1. NiAl [Pm-3m, cubic], [001] step on the (110) surface, unreconstructed monolayer-high step on vicinal (430) with 14.2 Å wide terraces, edge termination favored by PBEsol at the midpoint of the chemical potential range, 8-fold Al as its least coordinated atom, 0.5 extra Al atoms per step repeat over bulk plus terraces, average for 10-fold coordinated Ni with a 2.98 Å bond cutoff: PBEsol z − z_bulk (z along the outward normal of the vicinal surface) -0.13 Å, average bond length change relative to bulk -1.8 %, centroid of the occupied d-projected DOS with respect to EF -2.03 eV
2. Al [Fm-3m], step along [010] on the (100) surface, unreconstructed, one layer high, from the vicinal (501) surface with terraces 10.0 Å wide, for the Al atom with 6 neighbours within 3.41 Å: PBEsol z − z_bulk (z along the outward normal of the vicinal surface) -0.14 Å, average bond length change relative to bulk -2.5 %